formula  space group  functional  cell volume per atom [Å3/atom]
SrBiI  P4/nmm  r2SCAN+rVV10  35